Calculated properties

DFT-r2SCAN predicts that Lu6Hf2WC8 (space group P-31m) has a largest atomic moment of 0.03 μB, a magnetisation of 0.04 T and a size of the spin polarisation at Fermi level of 23 %.

r2SCAN+rVV10 predicts that BiPd (space group P6<sub>3</sub>/mmc) has a density of 11.75 g/cm³, an energy above competing phases of -44 meV/atom, a cohesive energy of 3.80 eV/atom and a states at Fermi level of 0.42 per eV per atom. In experiments on it, the density is 11.88 g/cm³ (sobolevskite, X-ray density).

r2SCAN+U predicts that CoK<sub>16</sub>Mo<sub>7</sub>O<sub>32</sub> (space group Pm) has a shear modulus of 11 GPa and a Young's modulus of 29 GPa.

r2SCAN+U predicts that Li16Ni4MoO4(PO4)7 (space group P1) has a formation energy of -2.37 eV/atom.

DFT-r2SCAN gives Pa<sub>3</sub>Si (space group Pm-3m) a shear modulus of 62 GPa and a Young's modulus of 158 GPa.

r2SCAN+U predicts that Cu2Mn3(AsO4)3 (space group C2/c) (remark: the magnetic order is undecided) has a magnetic moment of 0.70 μB/atom.

DD-r2SCANH with spin-orbit coupling predicts that AuNa<sub>3</sub>O<sub>2</sub> (space group Ibam) has a computed band gap of 3.27 eV.

DFT-r2SCAN gives a (0001) slab of Al<sub>2</sub>C<sub>2</sub>Sr (space group P6<sub>3</sub>/mmc) a surface energy of 1.32 J/m2.

DFT-r2SCAN gives a (110) slab of BNb<sub>4</sub>S<sub>4</sub> (space group I4/mcm) a work function of 5.66 eV.

RPBE gives a (001) slab of AlAu<sub>3</sub>ReSi (space group P4/nmm) (slab: large) an adsorption energy of CO by RPBE of -0.47 eV.

RPA, on RPBE's structures predicts that the (101) surface of Ni3GaGe4Si (space group Imm2) (sites: 2) has an adsorption energy of H in the RPA of -0.09 eV, an adsorption energy of CO in the RPA of -0.15 eV and an adsorption energy of H less that of CO in the RPA of 0.05 eV.

DFT-r2SCAN gives Ti8C7 (space group Fm-3m) a shear modulus of 177 GPa and a Young's modulus of 426 GPa.

DFT-HSE06 gives HgAs2 (space group P-3m1) a computed band gap of 0.38 eV.

r2SCAN+rVV10 predicts that EuHgP<sub>2</sub>Sn<sub>2</sub> (space group P-3m1) has a shear modulus of 21 GPa and a Young's modulus of 53 GPa.

DFT-HSE06 gives Ba<sub>2</sub>O<sub>3</sub>Pt (space group Immm) a magnetic moment of 0.00 μB/atom.

DFT-r2SCAN gives Pt<sub>6</sub>SnTi (space group R-3m) a formation energy of -0.63 eV/atom.

DFT-PBEsol gives YPtSn (space group F-43m) a shear modulus of 33 GPa and a Young's modulus of 89 GPa.

DFT-r2SCAN predicts that a (111) slab of Ni<sub>7</sub>Pt<sub>48</sub>Y<sub>2</sub>Zn<sub>7</sub> (space group Fm-3m) (remark: on the YPt12Zn3 side of (111), O next to Y, H to Pt) has an energy of H2O's fragments side by side in r2SCAN of -1.14 eV.

DFT-r2SCAN predicts that Al<sub>2</sub>Nb<sub>6</sub>O<sub>11</sub> (space group P-3m1) has a density of 5.88 g/cm³, an energy above competing phases of -34 meV/atom and a cohesive energy of 6.79 eV/atom.

r2SCAN+rVV10 predicts that Br<sub>2</sub>Ca<sub>2</sub>ClFILi (space group P2<sub>1</sub>/m) has a density of 3.53 g/cm³, an energy above competing phases of 98 meV/atom and a cohesive energy of 4.04 eV/atom.

DFT-r2SCAN gives C<sub>2</sub>Pt<sub>2</sub>Ti<sub>3</sub> (space group P2/m) a bulk modulus of 218 GPa.

r2SCAN+rVV10 predicts that BrMg<sub>3</sub>NOSe<sub>3</sub>Y<sub>2</sub> (space group P2<sub>1</sub>/m) has a shear modulus of 42 GPa and a Young's modulus of 106 GPa.

DFT-HSE06 predicts that BiCu<sub>2</sub>S<sub>4</sub>Sb (space group P2<sub>1</sub>/m) has a computed band gap of 1.24 eV.

DFT-r2SCAN gives rock-salt ScN (space group Fm-3m) a density of 4.30 g/cm³, an energy above competing phases of -280 meV/atom and a cohesive energy of 6.59 eV/atom. Measurements on ScN (Fm-3m) find a density of 4.298 g/cm³ (X-ray) and a cohesive energy of 6.7 eV per atom (rock-salt).

DFT-r2SCAN predicts that TiMn6Ge6 (space group P6/mmm) has a bulk modulus of 142 GPa.

r2SCAN+rVV10 gives Ga<sub>2</sub>SeTe<sub>2</sub> (space group Cc) a density of 5.36 g/cm³ and a cohesive energy of 3.24 eV/atom.

r2SCAN+rVV10 predicts that Cl<sub>10</sub>Mg<sub>3</sub>Rb<sub>4</sub> (space group I4/mmm) has a magnetic moment of 0.00 μB/atom.

DFT-r2SCAN gives a (102) slab of α-cristobalite GeO<sub>2</sub> a surface energy of 1.06 J/m2.

DFT-r2SCAN predicts that Ga<sub>4</sub>Ti<sub>3</sub>V (space group Pmma) has a volume of 15.1 Å³/atom.

DFT-r2SCAN predicts that Ti7Ta2Sn2C6As2 (space group P2/m) has a density of 7.53 g/cm³, an energy above competing phases of 7 meV/atom, a cohesive energy of 6.49 eV/atom and a states at Fermi level of 0.27 per eV per atom.

DFT-r2SCAN predicts that O<sub>2</sub>Sn (space group Fd-3m) has a density of 5.63 g/cm³ and a cohesive energy of 4.59 eV/atom. In the lab, O2Sn (P42/mnm) shows a cohesive energy of 1381.1 kJ/mol, or 4.7714 eV per atom (atomisation enthalpy at 298 K). In the lab, O2Sn (tetragonal, P42/mnm) shows a density of 6950 kg/m³ (293 K).

r2SCANh gives Ba<sub>2</sub>O<sub>7</sub>Ra<sub>2</sub> (space group Pmma) a computed band gap of 3.87 eV.